## YBi₂ScO₆ (yttrium bismuth scandium oxide) (R3, rhombohedral)
r2SCAN results
ε∞: 5.17
ionic part of the relative permittivity: 25.2
refraction index: 2.27
birefringence magnitude: 0.053
below-gap reflectance: 0.151
electronic part of the polarisability (αel): 20.6 Å³ per formula unit

## Zn₂GeS₄ (I-42m, tetragonal)
r2SCAN results
ε∞: 5.45
ionic part of the relative permittivity: 2.89
refraction index: 2.33
birefringence magnitude: 0.045
below-gap reflectance: 0.160
electronic part of the polarisability (αel): 21.2 Å³ per formula unit